DFT results

* monoclinic HfSc$_{5}$C$_{4}$ (space group C2/m, No. 12): r2SCAN magnetic moment per atom 0.1 μ_B/atom
* hexagonal MoZnN$_{2}$ (space group P6$_{3}$mc, No. 186): r2SCAN magnetic moment per atom 0.0 μ_B/atom
* rhombohedral BiYTe$_{3}$ (space group R3m, No. 160): r²SCAN+D4 magnetic moment per atom 0.0 μ_B/atom
* tetragonal calcium dicarbide (space group I4/mmm, No. 139): r²SCAN+rVV10 magnetic moment per atom 0.0 μ_B/atom
* tetragonal magnesium germanium diphosphide (space group I$\bar{4}$2d, No. 122): r2SCAN magnetic moment per atom 0.0 μ_B/atom
* Fe4Co5 (space group I4/mmm): r2SCAN magnetic moment per atom 2.3 μ_B/atom
* cubic Be$_{3}$ZnTe$_{4}$ (space group P$\bar{4}$3m, No. 215): r2SCAN magnetic moment per atom 0.0 μ_B/atom
* hexagonal ZrLu (space group P$\bar{6}$m2, No. 187): r2SCAN magnetic moment per atom 0.0 μ_B/atom
* orthorhombic Au$_{2}$YSi (space group Cmcm, No. 63): r2SCAN magnetic moment per atom 0.0 μ_B/atom
* orthorhombic Ga$_{6}$Fe$_{6}$Sc (space group Immm, No. 71): r2SCAN magnetic moment per atom 1.0 μ_B/atom
* Ga4SbAs3 (space group P-43m): r²SCAN+rVV10 magnetic moment per atom 0.0 μ_B/atom
* orthorhombic CoFeB$_{2}$ (space group Pmc2$_{1}$, No. 26): r2SCAN (remark: the magnetic order is undecided) magnetic moment per atom 0.0 μ_B/atom
* rocksalt hafnium(IV) carbide: r2SCAN magnetic moment per atom 0.0 μ_B/atom
* CdIn2GeN4 (space group Pmn21): r2SCAN magnetic moment per atom 0.0 μ_B/atom
* calcium-ferrite-type CaGa$_{2}$O$_{4}$ (space group Pnma, No. 62): r2SCAN magnetic moment per atom 0.0 μ_B/atom
* orthorhombic Ca$_{4}$N$_{2}$S (space group Cmcm, No. 63): r²SCAN+rVV10 magnetic moment per atom 0.0 μ_B/atom